DFT results

MgSi2O5 (Pbcn); r2SCAN (remark: without LO-TO splitting); highest-frequency Γ mode without LO–TO splitting: 1159 cm^-1
NaSbTe2 (Fd-3m); r2SCAN+rVV10 (remark: without LO-TO splitting); highest-frequency Γ mode without LO–TO splitting: 164 cm^-1
ZrTeO4 (P21/c); r2SCAN (remark: without LO-TO splitting); highest-frequency Γ mode without LO–TO splitting: 776 cm^-1
Ba3Sc2Te2O12 (Pn-3m); r2SCAN (remark: without LO-TO splitting); highest-frequency Γ mode without LO–TO splitting: 766 cm^-1